AgZn2GaO4 [P2/m, monoclinic], +1.2% uniaxial strain along [001] / DFT-PBEsol / average volume per atom 11 Å³ per atom
Ba2ZrTiO6 [Fm-3m, cubic], at 2.5 GPa / DFT-PBE (remark: doubtful) / hole conductivity effective mass (directional harmonic mean) 1.234 m₀
Ti4CrC5 [R-3m, rhombohedral], -0.5% biaxial strain in the (0001) plane / DFT-PBE / average volume per atom 10 Å³ per atom
Ta2S5 [Cmmm], at 3 GPa / revTPSS / density of electronic states g(E) within roughly 0.2 eV on either side of the Fermi level 0.510 states/eV per atom
Li4BaSe2I2 [P4/mmm, tetragonal] / DFT-PBEsol / conduction-band effective mass 0.56 m₀
RhPt [R-3m, rhombohedral], -1.6% biaxial strain in the (0001) plane / PET-MAD-S 1.6 (machine-learned potential) / average volume per atom 14 Å³ per atom
Na2NiBiF7 [Ima2, orthorhombic] / PBE+U / calculated lowest unoccupied minus highest occupied band energy on the Brillouin-zone sampling grid (can exceed the band gap, 0 if smaller than 0.1 eV) 4.14 eV
RuNiGe2 [Pmn2_1, orthorhombic], -2% biaxial strain in the (010) plane / DFT-PBEsol / E_strain 7.443 meV atom⁻¹ / mean in-plane normal stress in the tension-positive convention -3.961 GPa
PbMgFeH6 [F-43m, cubic] / DFT-PBE / hole conductivity effective mass (directional harmonic mean) 2.841 m₀
CdSnBr6, ultrathin sheet, on the lattice of ZnSnBr6 / DFT-PBE / ionization energy 7.1 eV
Ba4Zn2AsPBi2 [Cm], -1.5% biaxial strain in the (001) plane / DFT-PBE / conduction-band effective mass 0.42 m₀
Ti2CN [R-3m], +2.25% biaxial strain in the (0001) plane / PET-OMat-S (machine-learned potential) / E_strain 16.27 meV atom⁻¹ / mean in-plane normal stress in the tension-positive convention 11.58 GPa